Simulation summary

compound	space group	case	theory	remark	result	experiment
PNbO4	Cmcm	-	r2SCAN	-	V/N 16.3 Å³ per atom	-
ordered CdSe0.2Te0.8	R3m	(0001) biaxial strain, ε = -3%	PBEsol	-	V/N 31.8 Å³ per atom	-
SiPtO4	I41md	-	SevenNet-l3i5 (machine-learned potential)	-	heat of formation -1.46 eV per atom	-
LaAgMg5	P4/mmm	-	WC	-	V/N 25.1 Å³ per atom	-
HfTaIn4	P4/mmm	(001) biaxial strain, ε = -1%	r2SCAN	-	V/N 22.0 Å³ per atom	-
Sc4In3N7	R3m	-	PET-OMat-S (machine-learned potential)	-	V/N 12.2 Å³ per atom	-
Mo2SSeTe2	Pm	-	HSE06	doubtful: it includes the strain energy of another functional's geometry	heat of formation -0.48 eV per atom	-
Ag2ZnGeS4	Pc	in the unit cell of Ag2ZnSiS4	r2SCAN	without LO-TO splitting	maximum zone-center phonon frequency (no LO-TO splitting) 400 cm-1	-
LaAlSe2	Pmn2_1	-	mBEEF	-	heat of formation -1.41 eV per atom	-
Ag2Zn2AlInSe6	P1	-	HSE06	-	orientationally averaged effective hole mass (harmonic average) 0.850 m₀; AgZnInSe3–AgZnAlSe3 mixing energy (Cm endmembers as reference) 1.432 meV atom⁻¹	-
PdInAgCu	P4mm	-	PBEsol	-	density of states within about 0.2 eV of the Fermi energy 0.328 states/eV per atom; average band velocity magnitude at E_F 8.572 10⁵ m/s; orientationally averaged unscreened plasma frequency 7.347 eV; Drude plasma frequency for light polarized in the basal plane 7.437 eV; Drude ħω_p (c-axis component) 7.163 eV; product of resistivity and electron mean free path, averaged over directions 9.075 10⁻¹⁶ Ω m²	-
HfAu2	I4/mmm	in the unit cell of TiAu2	r2SCAN	-	calculated energy band gap 0.00 eV	-
VPt2Al	Fm-3m	-	LDA (VWN)	-	density of states within about 0.2 eV of the Fermi energy 1.248 states/eV per atom; average band velocity magnitude at E_F 2.505 10⁵ m/s; spin polarization ratio near the Fermi energy 43.33 %; maximum site-projected spin moment 1.263 Bohr magnetons	-
NaAlBiH	P6_3mc	-	WC	-	softest optical mode frequency at q = 0 (negative if unstable) 31.41 cm-1	-
corundum-type vanadium sesquioxide	-	(10-10) biaxial strain, ε = -2.4%	HSEsol	-	maximum site-projected spin moment 1.629 Bohr magnetons; energy difference ΔE with respect to the unstrained lattice 12.33 meV atom⁻¹; mean biaxial stress (tension positive) -8.257 GPa	unstrained V2O3 (R-3c): ordered moment 1.2 μB (for V)
K2TeBr4I2	I4/m	-	r2SCAN	-	static dielectric constant ε_0 9.1	-